Formula & Space group & System & Theory & Remark & Result & measured \\
\hline
cubic LiTaIrAl & F-43m & +3% biaxial strain parallel to (001) & DFT-PBEsol & - & lowest optical phonon frequency at Γ (imaginary shown as negative) 155.7 cm^-1 & - \\
tetragonal diplatinum silicide & - & - & DFT-r2SCAN & - & lowest optical phonon frequency at Γ (imaginary shown as negative) 136.4 cm^-1 & - \\
monoclinic Rb$_2$HfBr$_4$I$_2$ & C2/m & [010] axis strained uniaxially by +1.2% & N12 & - & average high-frequency dielectric constant 3.436; static refractive index n(0) averaged over directions 1.854 & - \\
rhombohedral CsSbSTe & R3m & - & DFT-PBEsol & - & harmonic mean of the directional hole effective masses 0.513 mₑ; Hill-averaged shear modulus G$_H$ 17.54 GPa; E$_{Hill}$ 44.81 GPa; elastic stiffness constant C$_{11}$ 56.13 GPa; elastic stiffness constant C$_{12}$ 18.76 GPa & - \\
tetragonal CeMnSi & P4/nmm & - & HSEsol & - & calculated energy gap 0.00 eV & - \\
cubic NaLaAuAs & F-43m & - & DFT-r2SCAN & - & volume per atom 24.1 A^3/atom & - \\
monoclinic bismuth tantalate & Cm & - & DFT-PBEsol & - & ΔE$_f$ -2.20 eV atom⁻¹ & - \\
orthorhombic FeIr$_5$ & Cmmm & [100] axis strained uniaxially by +1.2% & DFT-PBEsol & - & volume per atom 13.6 A^3/atom & - \\
tetragonal LaRh$_2$SiAs & I4mm & - & PET-OMAD-S (machine-learned potential) & without LO-TO splitting & ω$_{max}$(Γ) 338 cm^-1 & - \\
B2 MnPd & Pm-3m & -2.4% biaxial strain in the (001) plane & rev-vdW-DF2 & not the ground state & density of electronic states g(E) within roughly 0.2 eV on either side of the Fermi level 0.550 states/eV per atom; mean Fermi velocity ⟨v$_F$⟩ 4.731 10⁵ m/s; DOS spin polarization near E$_F$ -54.41 %; maximum atom-resolved spin moment 3.911 Bohr magnetons & unstrained MnPd (P4/mmm): ordered moment = 4.4 μB (for Mn, neutron diffraction) \\
MgLaAu2Zn2 & P-3m1 & - & rSCAN & doubtful: it includes the strain energy of another functional's geometry & ΔE$_f$ -0.60 eV atom⁻¹ & - \\
orthorhombic AgGaSeTe & I2$_1$2$_1$2$_1$ & - & DFT-HSE06 & - & ΔE$_f$ -0.48 eV atom⁻¹ & - \\
cubic Ba$_2$VSbO$_6$ & Fm-3m & - & DFT-r2SCAN & - & volume per atom 13.3 A^3/atom & - \\
monoclinic Co$_4$CuAgAl$_4$ & Pm & - & DFT-PBEsol & - & ΔE$_f$ -0.09 eV atom⁻¹ & - \\
CuAgGa4As2S4 & C222 & - & DFT-HSE06 & - & mass per unit volume 4.745 g/cm3; mean nearest-neighbor separation 2.370 Å; unit-cell parameter a 5.492 Å; unit-cell edge length b 16.90 Å; cell parameter along the c axis 5.493 Å; mean interatomic distance between copper and its 4 nearest neighbouring atoms 2.351 Å & - \\
MnCu2SiS4 & Pmn21 & - & PBEsol+DMFT & - & largest persistent d-electron local moment in the paramagnet 4.791 Bohr magnetons; max. d-shell μ$_{inst}$ 4.813 Bohr magnetons & - \\